Computed values

Crystal, Case, Theory, Remark, Molecular adsorption energy (negative if bound) [eV]
"W (110), bare", "bis(diethylamino)silane adsorbed on a full inhibitor layer of aniline (bound by aniline → C6H6N* + ½ H2; 2.0 per nm²), less one molecule per cell,, 1.48 nm² supercell", rev-vdW-DF2//r2SCAN+rVV10, not checked against measurements, -3.61
"Mo (110), bare", "HfCl4 adsorbed on a full inhibitor layer of butanal (bound by butanal → C4H7O* + ½ H2; 5.9 per nm²), less one molecule per cell,, 1.54 nm² supercell", rev-vdW-DF2//r2SCAN+rVV10, "not checked against measurements; the adsorbed precursor has a lower state, perhaps behind a barrier", -0.36
non-crystalline Si3N4 with 4.3 surface NH2 and 4.3 surface NH per square nanometer, "bis(ethylbenzene)molybdenum adsorbed, 1.16 nm² supercell", rev-vdW-DF2//r2SCAN+rVV10, not checked against measurements; a structure isn't fully relaxed; crowded by its periodic images; one patch of a glass that a learned potential made; the slab has a lower form, -0.89
amorphous Ta2O5 film surface with an areal OH density of 4.7/nm², "bis(ethylcyclopentadienyl)ruthenium adsorbed on a full inhibitor layer of butylphosphonic acid (bound by BuPO3H2 + OH* → PC4H10O3* + H2O; 4.7 per nm²), 1.27 nm² supercell", HSE06-D3(BJ)//r2SCAN+rVV10, not checked against measurements; one patch of a glass that a learned potential made; the slab has a lower form, -0.69